rev-vdW-DF2 gives surface-bound C2H4 on the (100) facet of iridium (supercell area of 1.19 nm²) a φ (coverage 5.9 nm⁻²) of 4.43 eV, an average QTAIM (Bader) charge per adsorbate at 5.9 nm⁻² of -0.19 e, a φ (coverage 6.7 nm⁻²) of 4.43 eV and an average QTAIM (Bader) charge per adsorbate at 6.7 nm⁻² of -0.20 e.